a-Al₂O₃ with an areal fluorine density of 7.2×10¹⁴ cm⁻², reaction Al(OCH3)* + F* + Si(CH3)3(OCH3)(g) → Al(OCH3)2* + SiF(CH3)3(g) at a top Al atom (originally bonded to 2 O and 2 F), 1.11 nm² cell
functional: r2SCAN+rVV10
remark: not checked against measurements; one patch of a glass that a learned potential made; the surface is metastable, as it has a lower form
reaction energy of the ligand's uptake: 0.03 eV

a-HfO₂ with an areal fluorine density of 6.7×10¹⁴ cm⁻², reaction Hf(CH3)* + F* + Al(CH3)3(g) → Hf(CH3)2* + AlF(CH3)2(g) at a top Hf atom (originally bonded to 5 F and 1 O), 1.19 nm² cell
functional: rev-vdW-DF2//r2SCAN+rVV10
remark: not checked against measurements; a state may be metastable; one patch of a glass that a learned potential made; the surface is metastable, as it has a lower form
reaction energy of the ligand's uptake: 0.54 eV

α-AlF₃(112̄0), reaction AlH2* + F* + H2(g) → AlH3* + HF(g) at a top Al atom (originally bonded to 5 F), 1.39 nm² cell
functional: r2SCAN+rVV10
remark: not checked against measurements; a state may be metastable
reaction energy of the ligand's uptake: 2.34 eV

β-phase ZrF₄(100), reaction ZrH* + F* + SiH4(g) → ZrH2* + SiH3F(g) at a top Zr atom (originally bonded to 6 F), 1.54 nm² cell
functional: r2SCAN+rVV10
remark: not checked against measurements
reaction energy of the ligand's uptake: 1.03 eV

amorphous HfF4, reaction HfBr3* + F* + SiBr4(g) → HfBr4* + SiFBr3(g) at a top Hf atom (originally bonded to 6 F), 1.39 nm² cell
functional: rev-vdW-DF2//r2SCAN+rVV10
remark: not checked against measurements; a state may be metastable; one site of one small amorphous model
reaction energy of the ligand's uptake: 0.35 eV

β-phase ZrF₄(1̄11), reaction Zr(hfac)2* + F* + Hhfac(g) → Zr(hfac)3* + HF(g) at a top Zr atom (originally bonded to 6 F), 1.80 nm² cell
functional: RPBE//r2SCAN+rVV10
remark: not checked against measurements; a state may be metastable
reaction energy of the ligand's uptake: 1.00 eV